First-principles data

Calculations on ordered Sc0.5In0.5N in C2/m with DFT (PBE) yield a unit-cell edge length a of 10.82 Å, a b lattice parameter of 3.270 Å, a unit-cell edge length c of 5.639 Å, a volumetric mass density of 6.332 g/cm³, a nearest-neighbor distance averaged over all atoms of 2.280 Å and a cell angle beta (conventional cell) of 99.25 deg.
With DFT (PBE), we obtain for Ga substituting for Zn in Mg4ZnO5 in R-3m (1 in 4) a unit-cell edge length a of 3.032 Å, a unit-cell edge length c of 37.13 Å, a mean dopant-site bond length (CN = 6) of 2.167 Å and a relative change in mean atomic volume of 1.279 %.
Calculations on B3 BeS with DFT (PBE) yield a unit-cell edge length a of 4.885 Å, a volumetric mass density of 2.340 g/cm³, a nearest-neighbor distance averaged over all atoms of 2.115 Å and a S–neighbour distance averaged over the 4 closest atoms of 2.115 Å. When BeS (F-43m) is measured, a = 4.87 Å (ZnS type) and the density is 2.36 g/cm³ (cubic, 298 K).
With DFT (r2SCAN), we obtain for Zn at the B position in BAl₃P₂As₂ in P3m1 (1 in every 4 substituted) a unit-cell edge length a of 3.813 Å, a unit-cell edge length c of 12.66 Å, a mean shortest interatomic distance from the doping site of 2.296 Å and a relative change in mean atomic volume of 2.463 %.
With DFT (PBEsol), we obtain for an isolated sheet of ReMoS4 a unit-cell edge length a of 3.082 Å, a b lattice parameter of 5.461 Å, a nearest-neighbor distance averaged over all atoms of 2.380 Å, a vertical distance between the top and bottom atoms of 3.297 Å and a S–neighbour distance averaged over the 3 closest atoms of 2.397 Å.
With DFT (PBEsol), we obtain for B_C in GaTi2C MAX phase (25% B) a unit-cell edge length a of 3.063 Å, a unit-cell edge length c of 13.37 Å, a mean dopant-site bond length (CN = 6) of 2.154 Å and a relative change in mean atomic volume of 1.765 %.
Calculations on Al_Cr in rutile-type CrO2 (1 in 8) with DFT (r2SCAN) yield a unit-cell edge length a of 4.408 Å, a unit-cell edge length c of 2.902 Å, a mean dopant-site bond length (CN = 6) of 1.889 Å and a relative change in mean atomic volume of -1.042 %.
Calculations on Pb_Tl in PdTl2Cl4 in P4/mmm (1 in 8) with DFT (PBE) yield a unit-cell edge length a of 7.185 Å, a unit-cell edge length c of 4.263 Å, a mean dopant-site bond length (CN = 8) of 3.084 Å and a relative change in mean atomic volume of -3.359 %.
Calculations on N substituting for C in orthorhombic Co2C in Pnnm (under +3.6% of biaxial strain in the (001) plane, 12.5% N) with DFT (PBE) yield a unit-cell edge length a of 4.516 Å, a b lattice parameter of 4.519 Å, a unit-cell edge length c of 2.790 Å, a mean dopant-site bond length (CN = 6) of 1.901 Å and a relative change in mean atomic volume of 0.052 %.
Calculations on S_Se in ordered GaTe0.75Se0.25 in P3m1 (1 in 4) with PBE+D3(BJ) yield a unit-cell edge length a of 4.005 Å, a unit-cell edge length c of 16.40 Å, a mean dopant-site bond length (CN = 3) of 2.450 Å and a relative change in mean atomic volume of -0.647 %.
With DFT (PBE), we obtain for Nb substituting for Ru in ZrRuO4 in Cmmm (1 in 4) a unit-cell edge length a of 6.721 Å, a b lattice parameter of 6.793 Å, a unit-cell edge length c of 3.199 Å, a mean dopant-site bond length (CN = 6) of 2.004 Å and a relative change in mean atomic volume of 1.395 %.
With DFT (r2SCAN), we obtain for Pd substituting for Rh in RhCoAl2 in P4/mmm (25% Pd) a unit-cell edge length a of 2.916 Å, a unit-cell edge length c of 5.850 Å, a mean dopant-site bond length (CN = 14) of 2.738 Å and a relative change in mean atomic volume of 1.074 %.
With DFT (PBEsol), we obtain for ordered HgSe0.5Te0.5 in R3m a unit-cell edge length a of 4.480 Å and a unit-cell edge length c of 21.94 Å.
Calculations on As_Ge in wurtzite Si0.5Ge0.5 in P63mc (12.5% As) with DFT (r2SCAN) yield a unit-cell edge length a of 3.922 Å, a unit-cell edge length c of 6.402 Å, a mean dopant-site bond length (CN = 4) of 2.444 Å and a relative change in mean atomic volume of 0.184 %.
Calculations on CdNa2SiO4 in C2221 with DFT (r2SCAN) yield a unit-cell edge length a of 7.811 Å, a b lattice parameter of 8.185 Å and a unit-cell edge length c of 7.054 Å.
Calculations on ordered In0.5Ga0.5P in Cm with DFT (PBE) yield a unit-cell edge length a of 13.41 Å, a b lattice parameter of 4.045 Å, a unit-cell edge length c of 7.039 Å, a volumetric mass density of 4.351 g/cm³, a nearest-neighbor distance averaged over all atoms of 2.434 Å and a cell angle beta (conventional cell) of 99.84 deg.
Calculations on Cu_Ni in beta-NiAs2 (1 in 8) with DFT (r2SCAN) (remark: doubtful: the k-mesh, or the interpolation on it, may be too coarse) yield a unit-cell edge length a of 4.729 Å and a unit-cell edge length c of 3.604 Å.
Calculations on N substituting for C (site 1 of 6) in NbSiC2 in P3m1 (1 in 18) with DFT (PBE) yield a unit-cell edge length a of 3.212 Å, a unit-cell edge length c of 16.50 Å, a mean dopant-site bond length (CN = 4) of 1.975 Å and a relative change in mean atomic volume of -0.547 %.
Calculations on Cd_Ga (site 2 of 4) in AlGa2N2P in Cm (1 in 8) with DFT (PBE) yield a unit-cell edge length a of 18.32 Å, a b lattice parameter of 3.340 Å, a unit-cell edge length c of 6.096 Å, a mean dopant-site bond length (CN = 4) of 2.331 Å and a relative change in mean atomic volume of 1.775 %.
With DFT (PBEsol), we obtain for PtCuAl4 in I422 a unit-cell edge length a of 6.088 Å, a unit-cell edge length c of 4.932 Å, a volumetric mass density of 6.660 g/cm³, a nearest-neighbor distance averaged over all atoms of 2.560 Å and a Pt–neighbour distance averaged over the 10 closest atoms of 2.579 Å.
With DFT (PBE), we obtain for Sr_Ba (13-fold site) in Ba5Si3 in P4/ncc (1 in 20) a unit-cell edge length a of 8.476 Å, a unit-cell edge length c of 16.71 Å, a mean dopant-site bond length (CN = 13) of 3.739 Å and a relative change in mean atomic volume of -0.728 %.
Calculations on ordered BiTe0.5Se0.5 in P3m1 with PBE+D3(BJ) yield a unit-cell edge length a of 4.320 Å and a unit-cell edge length c of 23.13 Å.
Calculations on B_O in PbSnMg6O2 in I4/mmm (1 in 6) with DFT (PBE) yield a unit-cell edge length a of 6.313 Å, a unit-cell edge length c of 8.858 Å, a mean dopant-site bond length (CN = 6) of 2.292 Å and a relative change in mean atomic volume of 3.316 %.
Calculations on MnFe2Co in P4mm with DFT (PBEsol) yield a unit-cell edge length a of 2.787 Å and a unit-cell edge length c of 5.605 Å.